Calculations on Sc(Zr) in monoclinic zirconium dioxide (charge 0, spin 1/2, about C1 symmetry, nucleus: Zr with 7 O at 2.04 to 2.24 Å, 2.17 Å from the atom with the most spin) with DD-PBE0 on HSE06 geometries (remark: a lower, rearranged state exists) yield a quadrupolar coupling constant of ⁹¹Zr of 10.2 MHz and a spin density integrated over the atom's Voronoi cell of -0.014 electrons.